DFT results

Calculations on a P interstitial in α-Ge (charge -1) with DFT-r2SCAN (remark: rough, as its electronic state depends on the k-points) yield a distance from P to Ge (the 2 nearest Ge) of 2.22 Å, a distance from P to Ge (the 3rd nearest Ge) of 2.73 Å, a distance from P to Ge (the 4th nearest Ge) of 2.79 Å and a distance from P to Ge (the 5th to 6th nearest Ge) of 3.03 Å.